1. HgCdAg<sub>2</sub>Rb<sub>2</sub>Se<sub>4</sub> (space group C222): sX-LDA (remark: doubtful: it includes the strain energy of another functional's geometry) ΔE<sub>mix</sub> vs. I-4m2 RbAgHgSe<sub>2</sub> and I-4m2 RbAgCdSe<sub>2</sub> 0.415 meV/atom